Simulation summary

Formula  Symmetry  Functional  Atomic volume [Å3/atom]
Sc3InGa2N6  C2/m  PBE  11.3
LaScTe₃  P3m1  PET-MAD-S 1.6+D3(BJ) (machine-learned potential)  39.0
Y₃LuNi₄Sb₄  P4̄3m  PET-OMat-S (machine-learned potential)  21.1
InGaPAs  R3m  LDA  23.6
SnGeN2  Ima2  PET-OMat-S (machine-learned potential)  14.4
Sn2SSe  R-3m  PBEsol  24.9
MgCdZn₂Se₄  P3m1  PBEsol  24.8
IrCu₅Al₄  C2/m  PBEsol  13.6